DFT results

AlInSb2 [#156]; DFT (PBEsol); frequency of the lowest Γ-point optical mode (negative values denote imaginary frequencies): 35.24 cm^-1